Simulation summary

Calculations on a Zn atom (bonded to 4 O; 3.67 Å from the defect) at interstitial H (charge -1; as H on metal; nearest metals In at 1.8 Å, In at 2.0 Å, In at 2.8 Å, In at 3.0 Å and In at 3.4 Å) in In-Ga-Zn oxide (amorphous, 3:1:2 metal atomic ratio) with r²SCAN (remark: not checked against measurements; a learned potential made the glass; usually not the lowest form at this charge; includes a lasting rearrangement of the glass; without the cell's charged background, about 0.2 eV higher per unit of positive charge; with the core hole its sign may differ) yield an initial-state Zn 1s binding-energy shift (relative to its element's mean in the defect-free film) of 0.04 eV and an initial-state Zn 1s binding-energy shift (relative to the same atom without the defect) of -0.07 eV. With HSE06-D3//r2SCAN+rVV10, we obtain for Hf(NEtMe)4 adsorbed on bare Si(100), with buckled dimers (p(2×2)) (adsorbed as the whole molecule, 0.42 per square nanometre) (remark: the same calculation in r2SCAN+rVV10 missed its lab check) an adsorption energy (negative if bound) of -4.30 eV. With transition-state theory on HSE06-D3(BJ)//r2SCAN+rVV10, we obtain for the reaction O-H* + MoO2Cl2 → O-MoO2Cl* + HCl at a full inhibitor layer of (dimethylamino)trimethylsilane (bound by SiMe3(NMe2) + H* → SiC3H9* + C2H7N; 3.0 per nm²) on hydroxylated ZrO2(-111) in the monoclinic phase, with 4.5 bridging OH/nm² (10 Pa gas pressure, 1.33 nm² cell) (remark: not checked against measurements; from a constrained structure, not a true saddle; the top may be a constrained point on the way into the layer; with estimated vibrations) a log10 of the rate constant of the reaction from the adsorbed state in s⁻¹ (400 °C) of 3.8. With PBE0-D3(BJ)//ωB97X-D3(BJ), we obtain for the reactant complex of the gas-phase ligand exchange Cu(iPr-amd) + AlH(CH3)2 → CuH + Al(iPr-amd)(CH3)2 (singlet; iPr-amd: N,N'-diisopropylacetamidinate) (remark: not checked against measurements) an enthalpy at 298 K relative to the separated reactants of -241.3 kJ/mol.